PET-MAD-S 1.6 (machine-learned potential) predicts that WRu$_{2}$Pt [Amm2] has a shear modulus (VRH average) of 160.4 GPa, a VRH Young's modulus of 404.4 GPa, a ν$_{H}$ of 0.260, an aggregate compressional wave velocity V$_{P}$ of 5.452 km/s, a transverse wave speed c$_{T}$ in a polycrystalline solid of 3.104 km/s and a Debye temperature from elastic wave velocities of 421.4 K.